Calculated properties

Task: estimate the rev-vdW-DF2 result for the decomposition of surface-bound C$_2$H$_4$ to surface-bound CH$_2$CH and hydrogen adatom on W(110) (remark: this method missed its lab check).
Answer: activation barrier from the adsorbed reactant 0.31 eV and energy of the transition state relative to the gas-phase reactant -1.57 eV

Task: estimate the rev-vdW-DF2 result for the dissociation of adsorbed Ta(C$_2$H$_4$)Cl$_4$ into adsorbed TaCl$_4$ and C$_2$H$_4$ on the Al-terminated Al$_3$Ta(110) surface (remark: this method missed its lab check).
Answer: activation barrier from the adsorbed reactant 0.72 eV

Task: estimate the rev-vdW-DF2 result for the reaction SiCl3I* → SiCl3* + I* on Ni-terminated δ-Ni2Si(100) (axes b < a < c) (remark: this method missed its lab check).
Answer: activation barrier from the adsorbed reactant 0.40 eV and energy of the transition state relative to the gas-phase reactant -0.91 eV

Task: estimate the RPBE//rev-vdW-DF2 result for the reaction RuO(C6H6)* → Ru(C6H6)* + O* on Ru(0001) (remark: the top lies below the separated reactants or products).
Answer: activation barrier from the adsorbed reactant -0.43 eV

Q: What does RPBE//rev-vdW-DF2 give for the surface reaction CH$_3$OH_ads → CH$_2$OH_ads + H_ads on Rh(111) with 9.9 × 10¹⁴ cm⁻² of preadsorbed CO (slab cell with a surface area of 1.01 nm²) (remark: the barrier may be too high, as the path starts above the reactants' lowest state; the reactant is unbound in this method, so this means little)?
A: The activation barrier from the adsorbed reactant is 0.91 eV.

Task: estimate the optB88-vdW//rev-vdW-DF2 result for the formation of cyclo[CCCH$_2$CHCHCHCHCH]* and H* from cyclo[CCHCH$_2$CHCHCHCHCH]* on the Si termination of IrSi(011) (lattice constants b < a < c) (remark: the same calculation in rev-vdW-DF2 missed its lab check).
Answer: activation barrier from the adsorbed reactant 0.82 eV

Q: What does r2SCAN+rVV10//rev-vdW-DF2 give for the MoSi$_2$(10$\bar{1}$1) surface reaction SiIN(CH$_3$)$_2$* → SiN(CH$_3$)$_2$* + I* (hexagonal crystal structure, Si-terminated slab) (remark: the same calculation in rev-vdW-DF2 missed its lab check; the saddle has no imaginary mode on a rigid slab)?
A: The activation barrier from the adsorbed reactant is 0.51 eV.

Q: What does rev-vdW-DF2 give for the decomposition of adsorbed Al(N(CH$_3$)$_2$)3Cl to adsorbed Al(N(CH$_3$)$_2$)3 and an adsorbed Cl atom on the Al-terminated (001) surface of θ-CuAl$_2$ (remark: this method missed its lab check)?
A: The activation barrier from the adsorbed reactant is 0.95 eV.

Q: What does rev-vdW-DF2 give for the reaction CF3CHO* → CF3CO* + H* on Ir(211) (remark: this method missed its lab check)?
A: The activation barrier from the adsorbed reactant is 0.26 eV and the energy of the transition state relative to the gas-phase reactant is -1.63 eV.

Q: What does rev-vdW-DF2 give for SiHF$_3$(ads) → SiF$_3$(ads) + H(ads) on Si-terminated NiSi$_2$(111) (remark: this method missed its lab check)?
A: The activation barrier from the adsorbed reactant is 0.65 eV and the energy of the transition state relative to the gas-phase reactant is 0.45 eV.

Task: estimate the optB88-vdW//rev-vdW-DF2 result for F transfer from Al(CH$_3$CH(CH$_2$)CH$_3$)2F* to the Al/Rh-terminated RhAl(110) surface to give Al(CH$_3$CH(CH$_2$)CH$_3$)2* and F* (remark: the same calculation in rev-vdW-DF2 missed its lab check).
Answer: activation barrier from the adsorbed reactant 0.87 eV and energy of the transition state relative to the gas-phase reactant -1.36 eV

Task: estimate the r2SCAN+rVV10//rev-vdW-DF2 result for the reaction AlH3Cl* → AlH2Cl* + H* on Al/Ni-terminated NiAl(110) (remark: the same calculation in rev-vdW-DF2 missed its lab check).
Answer: activation barrier from the adsorbed reactant 0.05 eV

Task: estimate the optB88-vdW//rev-vdW-DF2 result for Si transfer from adsorbed SiCH₂CHCH₂ to the Ni/Si-terminated NiSi(111) surface to give CH₂CHCH₂* and Si* (remark: the same calculation in rev-vdW-DF2 missed its lab check; a pose that displaces a surface atom is lower).
Answer: activation barrier from the adsorbed reactant 0.19 eV

Q: What does r2SCAN+rVV10//rev-vdW-DF2 give for splitting of chemisorbed SiFI into adsorbed SiF and an iodine adatom on Si-terminated C54-type TiSi$_2$(111) (remark: the same calculation in rev-vdW-DF2 missed its lab check; the saddle has no imaginary mode on a rigid slab)?
A: The activation barrier from the adsorbed reactant is 0.43 eV.

Task: estimate the rev-vdW-DF2 result for the reaction TiBr* → Ti* + Br* on Si-terminated TiSi(210) (axes b < c < a) (remark: this method missed its lab check).
Answer: activation barrier from the adsorbed reactant 1.07 eV

Q: What does rev-vdW-DF2 give for CH$_3$CHO* dissociation to CH$_3$CO* + H* over the Ru/Si-terminated CsCl-type RuSi(110) slab (remark: this method missed its lab check)?
A: The activation barrier from the adsorbed reactant is 0.36 eV and the energy of the transition state relative to the gas-phase reactant is -0.38 eV.

Task: estimate the RPBE//rev-vdW-DF2 result for the reaction Mo(CH2CHCH2)Cp(CO)2* → Mo(CH2CHCH2)Cp(CO)* + CO* on Mo(110) (remark: it probably has a faster way to split).
Answer: activation barrier from the adsorbed reactant 0.40 eV and energy of the transition state relative to the gas-phase reactant -1.93 eV

Q: What does optB88-vdW//rev-vdW-DF2 give for CH$_3$C(C)CH$_2$(ads) → CH$_3$C(C)CH(ads) + H(ads) on Al-terminated Al$_3$Ti(110) (remark: the same calculation in rev-vdW-DF2 missed its lab check)?
A: The activation barrier from the adsorbed reactant is 1.33 eV.

Q: What does optB88-vdW//rev-vdW-DF2 give for the decomposition of surface-bound CH$_3$CH$_2$I to surface-bound C$_2$H$_5$ and iodine adatom on Co(0001) (remark: the same calculation in rev-vdW-DF2 missed its lab check; the barrier may be too low, as DFT didn't follow the whole path)?
A: The activation barrier from the adsorbed reactant is 0.25 eV and the energy of the transition state relative to the gas-phase reactant is -0.82 eV.

Q: What does RPBE//rev-vdW-DF2 give for the CH$_3$NCH* → CH$_3$NC* + H* step on the Al-terminated γ-TiAl(110) slab?
A: The activation barrier from the adsorbed reactant is 0.25 eV.

Q: What does optB88-vdW//rev-vdW-DF2 give for the reaction Ti(NH3)Cl3* → Ti(NH3)Cl2* + Cl* on N/Ti-terminated TiN(100) (remark: the same calculation in rev-vdW-DF2 missed its lab check)?
A: The activation barrier from the adsorbed reactant is 0.94 eV.

Q: What does rev-vdW-DF2 give for the reaction Pt(CH2)(CH3)(cod)* → Pt(CH3)(cod)* + CH2* on Si-terminated PtSi(011) (axes b < a < c) (cod: 1,5-cyclooctadiene) (remark: this method missed its lab check)?
A: The activation barrier from the adsorbed reactant is 1.01 eV.

Task: estimate the r2SCAN+rVV10//rev-vdW-DF2 result for the process Mo(NH$_2$)I$_4$(a) → Mo(HI)(NH)I$_3$(a) on a β-Mo$_2$N(001) slab terminated by Mo/N (remark: the same calculation in rev-vdW-DF2 missed its lab check; only an estimate, as no saddle converged).
Answer: activation barrier from the adsorbed reactant 1.85 eV

Q: What does r2SCAN+rVV10//rev-vdW-DF2 give for the reaction CH3CH2C* → CH3CHC* + H* on Si-terminated ZrSi2(021) (axes c < a < b) (remark: the same calculation in rev-vdW-DF2 missed its lab check)?
A: The activation barrier from the adsorbed reactant is 0.91 eV.